Calculated properties

| Crystal | Space group | Functional | Result |
|---|---|---|---|
| C5HfTa2TiV | Pm | DFT-PBEsol | density of states within about 0.4 eV of the Fermi level 0.326 states/eV per atom |
| ordered Co<sub>3</sub>Al<sub>0.5</sub>Ga<sub>0.5</sub>Si<sub>2</sub> | P6/mmm, hexagonal | HISS | density of states within about 0.4 eV of the Fermi level 0.172 states/eV per atom; largest spin moment on one atom 1.219 μB |
| Mg<sub>2</sub>MoN<sub>3</sub> | C2/c, monoclinic | DFT-PBEsol | density of states within about 0.4 eV of the Fermi level 0.174 states/eV per atom |
| Nb<sub>4</sub>MnRu | Pmmn, orthorhombic | r2SCAN-L | density of states within about 0.4 eV of the Fermi level 0.700 states/eV per atom |